Calculated properties

Crystal & Symmetry & Functional & Remark & Highest phonon wavenumber at q = 0 (without LO–TO splitting) [cm⁻¹] \\
\hline
Pd1 Pt1 Te2 & #160 & PET-OMAD-S (machine-learned potential) & without LO-TO splitting & 202 \\